Calculated properties

Compound  Case  Method  Remark  Result
Co_4/Si(100)-p(2×2), clean, asymmetric dimers  minimum-energy configuration found, non-reacted with the surface  rev-vdW-DF2  the same calculation in r2SCAN+rVV10 missed its lab check; an atom lies within the surface; rests on an intact structure that is metastable against reacting with the surface; its magnetic state differs between methods; the flat form isn't level  energy per atom relative to the bulk metal 0.39 eV; energy to split into adsorbed clusters of 2 and 2 atoms 2.12 eV
Pd 4-atom cluster supported on TiN(111) with a complete O layer occupying the next layer of N sites  minimum-energy configuration found, non-reacted with the surface  RPBE  the same calculation in r2SCAN+rVV10 missed its lab check; this method wrongly makes the bulk metal magnetic; an idealized termination  energy per atom relative to the bulk metal 1.47 eV
Ta_2 cluster on monolayer MoTe2  minimum-energy configuration found, non-reacted with the surface  rev-vdW-DF2  the same calculation in r2SCAN+rVV10 missed its lab check; a cluster changed between flat and heaped in this method; the heaped form may be barely stable, or a saddle  energy per atom relative to the bulk metal 4.57 eV; binding energy per atom against free atoms (positive if bound) 3.69 eV
6-atom Mg nanocluster on the (101) face of α-cristobalite SiO2 carrying 2.4 Me3SiO groups/nm² and 2.4 OH groups/nm²  minimum-energy configuration found, non-reacted with the surface  rev-vdW-DF2  the same calculation in r2SCAN+rVV10 missed its lab check; may include a change of the surface itself; an atom lies within the surface; rests on an intact structure that is metastable against reacting with the surface  energy per atom relative to the bulk metal 0.97 eV; binding energy per atom against free atoms (positive if bound) 0.40 eV; energy to split into adsorbed clusters of 3 and 3 atoms 0.73 eV
cluster of 2 Pd atoms on the bare InP(110) surface  most stable structure found, including reactions with the surface  GGA-PBEsol  the same calculation in r2SCAN+rVV10 missed its lab check; an atom lies within the surface; it reacts with the surface, and a lower structure may well be missing  energy per atom relative to the bulk metal 0.25 eV; binding energy per atom against free atoms (positive if bound) 4.19 eV
a 5-atom Ti cluster on bare monoclinic HfO2(-111)  lowest form found, unreacted with the surface  GGA-PBEsol  the same calculation in r2SCAN+rVV10 missed its lab check  energy per atom relative to the bulk metal 1.33 eV; binding energy per atom against free atoms (positive if bound) 4.50 eV
Ta_2/β-Si3N4(0001) (bare surface)  minimum-energy configuration found, non-reacted with the surface  rev-vdW-DF2  the same calculation in r2SCAN+rVV10 missed its lab check; the surface is metastable, as it has a lower form; the flat form isn't level  energy per atom relative to the bulk metal 0.62 eV; binding energy per atom against free atoms (positive if bound) 7.64 eV
cluster of 3 W atoms on the bare IrO2(110) surface  minimum-energy configuration found, non-reacted with the surface  RPBE  the same calculation in r2SCAN+rVV10 missed its lab check; may include a change of the surface itself; rests on an intact structure that is metastable against reacting with the surface; the thin slab distorts  energy per atom relative to the bulk metal 1.44 eV; binding energy per atom against free atoms (positive if bound) 6.21 eV
a 6-atom Pd cluster on bare ZrN(100)  lowest form found, unreacted with the surface  r2SCAN+rVV10  this method missed its lab check; this method wrongly makes the bulk metal magnetic  energy per atom relative to the bulk metal 0.46 eV
supported Nb_3 cluster on 1L PtSe2 (1T polytype)  minimum-energy configuration found, non-reacted with the surface  rev-vdW-DF2  the same calculation in r2SCAN+rVV10 missed its lab check; rests on an intact structure that is metastable against reacting with the surface  energy per atom relative to the bulk metal 2.37 eV
Pd5/Pt(111)  minimum-energy configuration found, non-reacted with the surface  r2SCAN+rVV10  this method missed its lab check; the program warned about an electronic state; this method wrongly makes the bulk metal magnetic  energy per atom relative to the bulk metal 0.43 eV
4-atom Co nanocluster on the clean surface of hexagonal La2O3, (0001) orientation  minimum-energy configuration found, non-reacted with the surface  r2SCAN+rVV10  this method missed its lab check; the reference is hcp Co, though this method puts fcc lower  energy per atom relative to the bulk metal 1.92 eV